Simulation summary

- orthorhombic NbScY₂ (space group Pmm2): WC DOS near E_F (about ±0.2 eV) 1.184 states/eV per atom, average v_F 2.384 10⁵ m/s
- HfTaSe4 (space group P2/m), +2.4% biaxial strain in the (100) plane, other dimensions held: PBE+D3(BJ) DOS near E_F (about ±0.2 eV) 0.378 states/eV per atom, E_strain 12.33 meV per atom, average in-plane stress (tensile positive) 3.463 GPa
- Mg3Ni3As4 (space group P-43m): DFT-PBE (remark: doubtful) DOS near E_F (about ±0.2 eV) 0.523 states/eV per atom
- trigonal CuPtCo (space group P3m1), biaxially strained by +4.5% in the (0001) plane, cell otherwise fixed: DFT-PBE DOS near E_F (about ±0.2 eV) 1.169 states/eV per atom, average v_F 2.983 10⁵ m/s, spin polarisation in the vicinity of the Fermi level -65.77 %, highest spin moment of any atom 1.877 μB, E_strain 67.64 meV per atom, average in-plane stress (tensile positive) 15.88 GPa
- hexagonal close-packed ruthenium metal: DFT-r2SCAN DOS near E_F (about ±0.2 eV) 0.760 states/eV per atom, average v_F 6.859 10⁵ m/s
- trigonal CuSbCl₂I₂ (space group P3m1), under an applied pressure of 1 GPa: r2SCAN+D4 DOS near E_F (about ±0.2 eV) 0.619 states/eV per atom
- cubic RuPbO₃ (space group Pm-3m): PW91 DOS near E_F (about ±0.2 eV) 0.536 states/eV per atom, spin polarisation in the vicinity of the Fermi level -8.30 %, highest spin moment of any atom 0.928 μB
- tetragonal ordered PdGe₀.₅Si₀.₅ (space group P4mm): MS2 DOS near E_F (about ±0.2 eV) 0.247 states/eV per atom, average v_F 7.605 10⁵ m/s
- rhombohedral SnMgAs₂ (space group R3m), under uniaxial strain of -4.5% in the [0001] direction: DFT-PBEsol (remark: doubtful) DOS near E_F (about ±0.2 eV) 0.062 states/eV per atom
- trigonal MoMnH (space group P3m1): DFT (LDA) DOS near E_F (about ±0.2 eV) 0.712 states/eV per atom, average v_F 2.988 10⁵ m/s
- nickeline (NiAs) (space group P63/mmc), at 10 GPa: DFT-r2SCAN DOS near E_F (about ±0.2 eV) 0.461 states/eV per atom, average v_F 6.125 10⁵ m/s
- rocksalt boron phosphide: DFT-r2SCAN DOS near E_F (about ±0.2 eV) 0.350 states/eV per atom, average v_F 11.70 10⁵ m/s, energy difference ΔE with respect to the wurtzite phase 1209 meV per atom